First-principles data

| crystal | space group | case | method | DOS within ~0.2 eV of EF [states/eV per atom] | average Fermi velocity [10⁵ m/s] |
|---|---|---|---|---|---|
| half-Heusler MgAuSn | F-43m | +2.4% uniaxial strain along [110], other dimensions held | PBE+D3+SOC | 0.342 | 9.223 |
| B2 NbRu | Pm-3m | - | WC | 1.496 | 3.263 |